First-principles data

Q: What does r2SCAN give for a ruthenium substitutional on indium in InP (indium(III) phosphide) (ground-state configuration in each charge state)?
A: The isotropic elastic dipole in charge state +1 with the Fermi level at the VBM (positive for lattice expansion) is -6.8 eV.

Task: estimate the DD-r²SCAN result for a germanium substitutional on cadmium in CdTe (cadmium(II) telluride) (ground-state configuration in each charge state) (remark: not checked against measurements).
Answer: isotropic elastic dipole in charge state +2 with the Fermi level at the VBM (positive for lattice expansion) 1.2 eV